We ran DFT (PBEsol) on U₂SiGeO₇N in P1 (closely spaced impurity pair) and found that its lattice constant a is 6.506 Å, its lattice constant b is 6.505 Å, its lattice constant c is 7.068 Å and its shortest distance between the two N atoms is 2.700 Å. We ran LDA+U on the (11-20) face of MnNiF₆ in R-3 (thickness t = 4.9 Å) and found that its magnetic moment is 0.62 μB per atom. When EuFCl in P4/nmm is calculated with r2SCAN meta-GGA, the largest spin moment on one atom is 6.593 μB. When Na₅AuBr₂Cl₂ in C2/m is calculated with HSE06 hybrid DFT, the energy of mixing from Na5AuCl4 and Na5AuBr4 in the C2/m structure is 3.592 meV/atom. We ran DFT (PBEsol) on a neutral As-on-Pt antisite in YPtAs in P63/mmc (36-atom cell, from the pure elements) and found that its formation energy is 2.12 eV. We ran HSE06 hybrid DFT on Cu₄In₄Se₅S₃ in Imm2 and found that its median energy of the optical transitions is 5.138 eV. We ran HISS on the (010) face of Cs₄RhO₄ in C2/m (thickness t = 6.6 Å) and found that its ionization energy is 3.14 eV. When the (110) surface of NbRh2Al3 in P4/mmm (4.2 Å film) is calculated with DFT (PBEsol) (remark: doubtful: the k-mesh, or the interpolation on it, may be too coarse), the work function is 4.52 eV. We ran DFT-LDA on the (100) face of CaMg₂Cu₄ in I4/mmm (thickness t = 9.9 Å) (remark: doubtful) and found that its density of states within about 0.2 eV of the Fermi level is 0.430 states/eV per atom. We ran HSE06 hybrid DFT on SnSTe in I4₁md (remark: doubtful: this method may have relaxed the cell to another structure than the given one) and found that its density of states within about 0.4 eV of the Fermi level is 0.208 states/eV per atom. We ran DFT (PBEsol) on a gallium substitutional on mercury (GaHg) (site 2 of 2) in Cd₄Hg₂Se₅Te in P3m1 (site fraction 1/6) and found that its substitution energy is -0.28 eV. When the (010) face of Ga₂AlBAs₄ in Cm (thickness t = 7.7 Å) is calculated with r2SCAN+rVV10, the electron affinity is 4.28 eV.